compound & symmetry & case & functional & electron effective mass [electron masses] \\
\hline
ordered Mg$_{0.8}$Hg$_{0.2}$S$_{0.4}$Te$_{0.6}$ & #8 & at the lattice parameters of Cd$_4$HgS$_2$Te$_3$ & WC & 0.17 \\